DFT results

When the reaction O-H* + Ru(acac)3 → O-Ru(acac)2* + Hacac (Ru(acac)3 = tris(acetylacetonato)ruthenium) at a full inhibitor layer of (dimethylamino)trimethylsilane (bound by SiMe3(NMe2) + H* → SiC3H9* + C2H7N; 2.8 per nm²), less one molecule per cell, on a-SiO2 (4.1 OH/nm²) (1.45 nm² periodic slab, gas held at 10 Pa) is calculated with transition-state theory on r2SCAN+rVV10 (remark: not checked against measurements; crowded by its periodic images; from a constrained structure, not a true saddle; one patch of a glass that a learned potential made; the slab has a lower form; the top may be a constrained point on the way into the layer; with estimated vibrations), the Arrhenius activation energy of the surface reaction starting from the adsorbed state at 250 °C is 1.75 eV, the log10 of the forward prefactor in s⁻¹ at 250 °C, with the adsorbed state as the initial state is 10.5 and the log10 of the surface reaction rate constant relative to the adsorbed state, k in s⁻¹, T = 250 °C is -6.3.